Q: What does MS2 give for CuCPS in R3m?
A: The calculated E<sub>g</sub>^dir is 1.985 eV.

Task: estimate the PBEsol+DMFT result for WV3S4Se2Te2 in P3m1.
Answer: largest screened d-shell local moment in the paramagnetic phase 0.722 Bohr magnetons, max. d-shell μ<sub>inst</sub> 1.952 Bohr magnetons and quasiparticle mass enhancement 1.623

Task: estimate the DFT (PBEsol) result for orthorhombic ScRu<sub>2</sub>BP in Cmcm (same cell size and shape as YRu<sub>2</sub>BP).
Answer: Debye temperature Θ<sub>D</sub> from the average sound velocity 399.4 K

Q: What does DFT (PBEsol) give for NaLi2YP2 in P-3m1 (remark: doubtful)?
A: The static ε<sub>r</sub> is 27.7.